Computed values

With DFT-r2SCAN, we obtain for the (111) face of Pd₆Ag₂B [Fm3̄m] (9.3 Å thick) an electronic density of states near the Fermi level (within about 0.2 eV) of 0.356 states/eV per atom.

Calculations on NiCu₂Zn₃ [P4/mmm] with DFT-r2SCAN yield an electronic density of states near the Fermi level (within about 0.2 eV) of 0.340 states/eV per atom.

Calculations on a slab model of the (101̄0) surface of TaPd₃ (~14 Å slab cut parallel to the {10-10} planes of the hexagonal parent structure) with rMS-RPBEl yield an electronic density of states near the Fermi level (within about 0.2 eV) of 0.587 states/eV per atom.

With DFT-PBEsol, we obtain for the (001) face of Rh₅CuAl₆ [Immm] (6.4 Å thick) (remark: doubtful) an electronic density of states near the Fermi level (within about 0.2 eV) of 0.331 states/eV per atom.

Calculations on the (100) surface of Mn2Fe5Co [I4mm] (9.8 Å film) with DFT-r2SCAN yield an electronic density of states near the Fermi level (within about 0.2 eV) of 0.817 states/eV per atom, a spin polarisation near the Fermi level of -55.52 % and a highest spin moment of any atom of 3.932 μ_B.

With rVV10, we obtain for an isolated sheet of NbTi₂SnS₈ [C2] (layer count 3) an electronic density of states near the Fermi level (within about 0.2 eV) of 0.284 states/eV per atom.

With EV93, we obtain for AuNi₃Sn₃ [Cm] an electronic density of states near the Fermi level (within about 0.2 eV) of 0.464 states/eV per atom.

Calculations on the (101) surface of CaLa2Pt2 [P4/mbm] (14.4 Å film) with DFT-HSE06 yield an electronic density of states near the Fermi level (within about 0.2 eV) of 0.696 states/eV per atom.

Calculations on the (112̄0) face of Ta₂MoCrN₄ [P6̄m2] (7.1 Å thick) with r2SCAN+rVV10 yield an electronic density of states near the Fermi level (within about 0.2 eV) of 0.592 states/eV per atom.

Calculations on the (110) face of Ti₂GeSi₃ [Pmm2] (4.5 Å thick) with optPBE-vdW yield an electronic density of states near the Fermi level (within about 0.2 eV) of 0.655 states/eV per atom.

With DFT (LDA), we obtain for the (001) face of Ti₂Nb [I4/mmm] (17.5 Å thick) an electronic density of states near the Fermi level (within about 0.2 eV) of 1.746 states/eV per atom.

Calculations on the (101̄0) face of In₂Sn₇ [P3̄1m] (9.8 Å thick) with DFT-HSE06 yield an electronic density of states near the Fermi level (within about 0.2 eV) of 0.372 states/eV per atom.

With DFT-PBEsol, we obtain for the (100) face of Y₃Ni₂Si₂ [Immm] (4.0 Å thick) an electronic density of states near the Fermi level (within about 0.2 eV) of 0.957 states/eV per atom.

Calculations on Au₅Ag₂Cu [I4/mmm] with BEEF-vdW (remark: doubtful) yield an electronic density of states near the Fermi level (within about 0.2 eV) of 0.241 states/eV per atom.

With r2SCAN+SOC, we obtain for Mg₄ScSe₅ [I4/mmm] an electronic density of states near the Fermi level (within about 0.2 eV) of 0.234 states/eV per atom.

With DFT-r2SCAN, we obtain for Sr₃Au₂Sn [P4/mmm] an electronic density of states near the Fermi level (within about 0.2 eV) of 0.531 states/eV per atom.

Calculations on the (100) face of Fe₄Ni₅ [I4/mmm] (3.8 Å thick) with DFT-r2SCAN yield an electronic density of states near the Fermi level (within about 0.2 eV) of 0.781 states/eV per atom, a spin polarisation near the Fermi level of -62.48 % and a highest spin moment of any atom of 3.206 μ_B.

With AM05, we obtain for Ti₆Ga₂As [P6̄2m] an electronic density of states near the Fermi level (within about 0.2 eV) of 0.812 states/eV per atom.

Calculations on the (110) face of FeAuZn [P4/nmm] (8.3 Å thick) with HSE12s yield an electronic density of states near the Fermi level (within about 0.2 eV) of 0.307 states/eV per atom, a spin polarisation near the Fermi level of -2.60 % and a highest spin moment of any atom of 3.402 μ_B.

Calculations on the (100) face of Nb₂Co₂In [P4/mbm] (7.0 Å thick) with DFT-HSE06 yield an electronic density of states near the Fermi level (within about 0.2 eV) of 0.527 states/eV per atom.

Calculations on the (010) face of Mo₃CoNi₂Si₃ [Imm2] (8.1 Å thick) with DFT-PBEsol yield an electronic density of states near the Fermi level (within about 0.2 eV) of 0.672 states/eV per atom.

Calculations on the (010) face of InPd₄Sb₃ [Imm2] (5.6 Å thick) with DFT-HSE06 (remark: doubtful) yield an electronic density of states near the Fermi level (within about 0.2 eV) of 0.705 states/eV per atom.

With r2SCAN+D3(BJ)-ATM, we obtain for the (110) face of Y₄AgZn [P4/mmm] (10.0 Å thick) an electronic density of states near the Fermi level (within about 0.2 eV) of 1.223 states/eV per atom.

Calculations on Nb₃W₂Mo₄ [P3̄m1] with DFT-PBEsol (remark: doubtful) yield an electronic density of states near the Fermi level (within about 0.2 eV) of 0.523 states/eV per atom.

With DFT-r2SCAN, we obtain for the (110) surface of RhPt2Al3 [P4/mmm] (4.1 Å film) an electronic density of states near the Fermi level (within about 0.2 eV) of 0.550 states/eV per atom.

Calculations on Ca₄Pt₃ [R3̄m] with WC yield an electronic density of states near the Fermi level (within about 0.2 eV) of 0.354 states/eV per atom.

With MVS, we obtain for the (110) surface of SrMgLaIn [P4mm] (11.1 Å film) an electronic density of states near the Fermi level (within about 0.2 eV) of 0.877 states/eV per atom.

With DFT (LDA), we obtain for the (110) face of TiTaFeCo [F4̄3m] (8.4 Å thick) an electronic density of states near the Fermi level (within about 0.2 eV) of 1.032 states/eV per atom and a highest spin moment of any atom of 0.002 μ_B.

Calculations on Ag [Fm-3m] with DFT-r2SCAN yield an electronic density of states near the Fermi level (within about 0.2 eV) of 0.258 states/eV per atom and a ⟨v_F⟩ of 14.69 10⁵ m/s.

With DFT-PBEsol, we obtain for the (111) face of RuRh₃ [Pm3̄m] (8.7 Å thick) (remark: doubtful) an electronic density of states near the Fermi level (within about 0.2 eV) of 1.341 states/eV per atom.

With v2-sregTM, we obtain for the (001) face of SrAuSn₂ [Cmcm] (9.3 Å thick) an electronic density of states near the Fermi level (within about 0.2 eV) of 0.468 states/eV per atom.

Calculations on the (100) face of BaZn₂AlSn [I4mm] (6.9 Å thick) with DFT-HSE06 yield an electronic density of states near the Fermi level (within about 0.2 eV) of 0.360 states/eV per atom.